Simulation summary

At the DFT-r2SCAN level, barium manganate(V) (Ba3Mn2O8) (R-3m, rhombohedral) shows a density of 5.34 g/cm³, an energy above competing phases of -62 meV/atom and a cohesive energy of 5.28 eV/atom. In experiments on it, the density is 5.25 g/cm³. According to DFT-HSE06, Ba8Ti3Nb4O24 (P3m1) has a calculated least direct gap of 3.56 eV. At the DFT-r2SCAN level, GeO4Ti (Cmmm, orthorhombic) shows a bulk modulus of 241 GPa. At the DFT-r2SCAN level, eta-carbide-type OTi3Zn3 shows a shear modulus of 96 GPa and a Young's modulus of 237 GPa. At the the study of a defect in DD-RSH-CAM (with r2SCAN's lattice and size correction) level, interstitial Co in boron carbide (B4C) (Cm, monoclinic) shows a defect's donor level by DD-RSH-CAM, below the conduction-band bottom of 1.47 eV, a defect's acceptor level by DD-RSH-CAM, above the valence-band top of 3.61 eV and a defect's deepest level by DD-RSH-CAM, from the nearer band edge of 1.47 eV. According to DFT-r2SCAN, Ir3Al (Imm2) has a formation energy of -0.42 eV per atom. According to DFT-r2SCAN, B2Co2La3N3 (I4/mmm, tetragonal) has a volume of 13.9 Å³ per atom. According to a fit to the RPA's screening (on r2SCAN's bands), O2PbSr (C2/c, monoclinic) has an inverse range of the screening of 1.30 Å⁻¹. According to r2SCAN+rVV10, the (150) surface plane of CSiV3 (Cmcm, orthorhombic) has a surface energy of 2.71 J/m². At the DFT-r2SCAN level, GeLa8O26Si5Sr2 (P1, triclinic) shows a density of 5.33 g/cm³, an energy above competing phases of 1 meV/atom and a cohesive energy of 6.71 eV/atom. At the r2SCAN with spin-orbit coupling level, CdMg2Te3 (Cc, monoclinic) shows a band gap with spin-orbit coupling in r2SCAN of 2.35 eV. At the r2SCAN+rVV10 level, the (510) surface of Cr2Rh3 (Cmcm) shows a surface energy of 2.65 J/m². At the r2SCAN+U level, Cu15Mg8CoO32 (C2/m) (remark: the magnetic order is undecided) shows a largest atomic moment of 1.78 μB, a magnetisation of 0.04 T and a lead of parallel spins over the best other order of 0.0 meV per magnetic atom. According to r2SCAN+rVV10, lithium metaarsenate (LiAsO3) (C2/c, monoclinic) has a density of 3.81 g/cm³, an energy above competing phases of 54 meV/atom and a cohesive energy of 4.34 eV/atom. Measurements on it find a density of 3.66 g/cm³ (single crystal, pycnometry). At the DFT-HSE06 level, Au3Sb4Y3 (I-43d, cubic) shows a calculated least direct gap of 1.13 eV and a calculated band gap with spin-orbit coupling of 0.89 eV. At the DFT-r2SCAN level, the (102) surface of LaPt2Ge2 (P21/c) shows a work function of 3.13 eV.